DFT results

Cu (space group Fm-3m), adsorbed atomic Si on the (111) surface, unreconstructed, with the A step (close-packed, with a square microfacet), on the vicinal (557) surface with terraces 12.4 Å wide, one Si per 7.6 Å of step, with Si in the terrace's middle, bonded to 4 Cu of the terrace by DFT-PBEsol → height relative to the unrelaxed terrace 1.63 angstrom, shortest Si-Cu interatomic distance 2.22 angstrom